Computed values

At the transition-state theory on rev-vdW-DF2//r²SCAN+rVV10 (no better than guessing on published processes) level, the initial uptake of HfCl4 after the inhibitor pyridine (100 Pa; a full layer wherever it stays) on Cu(111) (clean) vs. a-SiO2 (4.1 OH nm⁻²) (precursor at 10 Pa) (remark: this method missed its lab check on sticking probabilities; first steps on ideal surfaces, not a film's selectivity; one patch of a glass that a learned potential made; the limits are for a further step that takes 1 s or no time; the slab has a lower form; this approach missed its lab check on selectivity; uptake on Cu(111) is rough) shows a lower limit of log_10[R_uptake(Cu(111))/R_uptake(SiO2)] at 150 °C of -8.7, a lower limit of log_10[R_uptake(Cu(111))/R_uptake(SiO2)] at 250 °C of -9.8, a lower limit of log_10[R_uptake(Cu(111))/R_uptake(SiO2)] at 350 °C of -10.1, an upper bound of log_10(r_Cu(111)/r_SiO2), r = uptake rate, at 150 °C of 0.1, an upper bound of log_10(r_Cu(111)/r_SiO2), r = uptake rate, at 250 °C of 0.4 and an upper bound of log_10(r_Cu(111)/r_SiO2), r = uptake rate, at 350 °C of 0.9.